Simulation summary

With DFT (LDA), we obtain for KLi2BN2 in I4/mmm, tetragonal (+0.5% (110) biaxial strain) a calculated Eg of 3.43 eV.
With DFT-PBEsol, we obtain for RuPdNi2Ge4 in Pm, monoclinic (-0.75% (001) biaxial strain) a calculated Eg of 0.00 eV.
With LAK, we obtain for silica (SiO2) in Pna2_1, orthorhombic a calculated Eg of 6.03 eV. In the lab, SiO2 (phase not stated) shows a band gap of 9.0 eV (300 K).
Calculations on AlB2As2P in P3m1 with PW91 yield a calculated Eg of 0.00 eV.
With DFT (LDA), we obtain for ZrSiCSn in Pmn21 a calculated Eg of 0.00 eV.
Calculations on Zn2SSe in P3m1, trigonal (+3% (0001) biaxial strain) with GW (G₀W₀@PBEsol) yield a calculated Eg of 2.51 eV.
With GFN1-xTB (tight binding), we obtain for NbMoS4 in P-3m1, trigonal (+1.6% (0001) biaxial strain) (remark: doubtful: it relaxed to a cell whose proportions differ from the given one's by over 8%) a calculated Eg of 0.00 eV.
Calculations on PbO in Pmn21 (on the lattice of SnO) with HSE06@PBE yield a calculated Eg of 2.52 eV. In the lab, unstrained PbO (tetragonal, P4/nmm) shows a band gap of 1.9 eV (indirect).